| crystal | system | method | remark | Br 3d BE shift referenced to the bromine-on-tellurium defect with charge +1 [eV] |
|---|---|---|---|---|
| CdTe | vacant Cd site complexed with a Br substitutional on Te (VCd–BrTe), charge -1, atom: Br with 3 Cd at 2.84 Å, part of the defect | PBEsol ΔSCF on r²SCAN geometries | such values missed their lab check, which had only other elements | -0.64 |